DFT results

Si vacancy with added H near the interface of nitrided SiO2 on 4H-SiC(11-20), Δz = 2.2 Å into 4H-SiC from interface 1 by r2SCAN (remark: one site in one model; a broken-symmetry spin state; not checked against measurements) => detachment energy of hydrogen as a free atom, with the charge state staying at -1 4.41 eV